DFT results

[PBEsol] NaCd2AlS4 [I-42m]: heat of formation = -0.92 eV atom⁻¹
[MACE-MPA-0+D3(BJ) (machine-learned potential)] K5AuSb2 [R-3m]: heat of formation = -0.49 eV atom⁻¹
[r²SCAN+SOC] In2B4As3Bi3 [P3m1]: heat of formation = 0.42 eV atom⁻¹
[MS0] Hf3SnC [Pm-3m]: heat of formation = -0.47 eV atom⁻¹
[PBEsol] Sm2SbO2 [I4/mmm]: heat of formation = -2.46 eV atom⁻¹
[LDA] Ga2Se3S2 [Cm]: heat of formation = -0.38 eV atom⁻¹
[r²SCAN-L] CaLaAuCu [F-43m]: heat of formation = -0.48 eV atom⁻¹
[r2SCAN] LaTiTaO6 [P-31c]: heat of formation = -3.46 eV atom⁻¹